Formula; Symmetry; System; Theory; Electron affinity χ [eV]
BeZnS2; I-42d; (110) surface, 3.6 Å film; LDA; 2.93